Calculated properties

| Formula | Symmetry | Method | Modulus of rigidity [GPa] | Young's modulus E [GPa] | Poisson's coefficient ν | Mass density [g/cm³] | Inverse volume compressibility [GPa] | AU |
|---|---|---|---|---|---|---|---|---|
| Al2La5 | Ibam, No. 72 | r2SCAN | 13.5 | 36.3 | 0.34 | 5.64 | 38.6 | 1.1 |
| CoTiS3O12 | Cc, No. 9 | r2SCAN+U | 32.3 | 83.4 | 0.29 | 2.83 | 56.2 | 3.1 |
| Mo3HfCs2O12 | C2/c, No. 15 | r2SCAN | 12.9 | 32.9 | 0.28 | 4.34 | 20.9 | 1.7 |
| CaNi3(P2O7)2 | P21/c | r2SCAN+U | 59.6 | 152 | 0.27 | 3.87 | 109 | 0.18 |